At the r2SCAN meta-GGA level, the (001) face of Sr7Ca3 (#2) (10.2 Å thick layer) shows a surface energy of 0.5 J/m².

At the r2SCAN meta-GGA level, a Cd_Mg center in BaCaMgAu2 (#119) (sublattice concentration 1/5) shows a density of states within about 0.4 eV of the Fermi level of 0.593 states/eV per atom.

According to DFT (PBEsol), Mg2Hf2Pt3 (#166) has an elastic constant C33 of 144.6 GPa, an elastic constant C44 of 47.77 GPa, a Poisson's ratio (Hill average) of 0.335, a longitudinal speed of sound in a polycrystal of 3.839 km/s, a transverse speed of sound in a polycrystal of 1.914 km/s and an elastic Debye temperature of 241.0 K.

At the r2SCAN meta-GGA level, the (100) face of Hf2ZrCN2 (#71) (9.7 Å thick layer) shows a work function of 2.9 eV.

At the DFT-LDA level, WSi2C3 (#119) (remark: doubtful: it includes the strain energy of another functional's geometry) shows a formation energy of 0.3 eV per atom.

According to rev-vdW-DF2, FePt2Ni (#12) has a net magnetic moment of 1.2 μB per atom.

At the HSEsol level, the (110) face of VPt8 (#139) (11.7 Å thick layer) shows a work function of 5.5 eV.

At the r2SCAN-L level, the (101) face of La4AgAl (#123) (10.9 Å thick layer) (remark: doubtful: it includes the strain energy of another functional's geometry) shows a surface energy of 0.9 J/m².

According to r2SCAN+D3(BJ), a neutral V_Mg center in MgZr3C2 (#194) (36-atom supercell, referenced to the pure elements) has a formation energy of 2.0 eV.

According to DFT-LDA, the (010) face of HfCoSi (#62) (7.6 Å thick layer) has a work function of 4.6 eV.

According to r2SCAN meta-GGA, a La_Sc center in YScO3 (#62) (x_La = 25%) has a calculated widest gap near the Fermi level of 4.502 eV and a calculated gap between filled and empty levels of 4.502 eV. As measured, YScO3 (amorphous) has a band gap of 6.0 eV (film).

At the rVV10 level, a neutral V_Sn center in Ba2Ag4SnGe3 (#115) (40 atoms per supercell) shows a density of states within about 0.4 eV of the Fermi level of 0.523 states/eV per atom.

According to TASK, the (10-10) face of SrPtZn (#189) (12.5 Å thick layer) has a density of states within about 0.2 eV of the Fermi level of 0.256 states/eV per atom.

At the DFT (PBEsol) level, a neutral Ca_Cu center in SrCaCu2P2 (#164) (24 atoms per supercell) shows a density of states within about 0.4 eV of the Fermi level of 0.311 states/eV per atom.

At the r2SCAN meta-GGA level, the (001) face of MoPt2 (#71) (16.5 Å thick layer) shows a density of states within about 0.2 eV of the Fermi level of 0.768 states/eV per atom.

According to BEEF-vdW, a Te_S center (next to 3 Nb) in a sheet of NiNb2S4Se2 (sublattice concentration 1/12) (remark: doubtful) has a work function of 5.5 eV.

At the r2SCAN meta-GGA level, a neutral Pd_Zr center (12-fold site) in Zr6PdTe2 (#157) (27 atoms per supercell) shows a density of states within about 0.4 eV of the Fermi level of 0.662 states/eV per atom.

At the r2SCAN+rVV10 level, Y2Ag2S2TeSe (#1) (remark: doubtful: it includes the strain energy of another functional's geometry) shows a formation energy of -1.4 eV per atom.

At the DFT (PBEsol) level, Sn2MnTe4 (#12) (remark: without LO-TO splitting) shows a highest zone-center phonon frequency of 195 cm⁻¹.

At the HISS level, a (100)-oriented slab of Pd4Au4Bi (slab thickness of about 9 Å, indexed in the ordered cell, Au atoms nearest the surface replaced with Cd) shows a work function of 4.4 eV.

According to HSE06+SOC, Mg2AgAlS4 (#121) has a calculated widest gap near the Fermi level of 3.558 eV and a calculated gap between filled and empty levels of 3.558 eV.

According to r2SCAN meta-GGA, a neutral La-on-Y antisite in LaYInGa (P4mm) (32-atom cell) has a mean outward shift of the defect site's first shell of neighbours of 0.069 Å and a largest shift of a host atom of 0.080 Å.

At the HSE06 hybrid DFT level, the (110) face of IrCo7Ni2 (#12) (9.8 Å thick layer) shows a density of states within about 0.2 eV of the Fermi level of 0.204 states/eV per atom, a spin polarisation near the Fermi level of 0.90 % and a largest spin moment on one atom of 2.384 μB.

According to DFT (PBEsol), Sc2HfIr2 (#164) has a density of states within about 0.4 eV of the Fermi level of 0.607 states/eV per atom.